Calculated properties

Sn₂NiBaGe (I4mm, no. 107) by r2SCAN => E_f -0.48 eV/atom